Computed values

I-42d CdSnAs2(100) on P-4m2 CdZnTe2(001) [zincblende (100)], fit 3
functional: r2SCAN+rVV10
interface dipole potential step: -0.15 eV

Bi$_{4}$Se$_{7}$Si (space group P$\bar{3}$m1, No. 164), Se-site vacancy, Wyckoff position 2d (1/3, 2/3, 0.66)
functional: DD-RSH-CAM
remark: By its imaginary polar vibration the perfect crystal would distort at 0 K, and these numbers are for the undistorted form
charge-state transition level (2+/0) referenced to the VBM: 0.50 eV
charge-state transition level (2+/0) under the CBM: 0.17 eV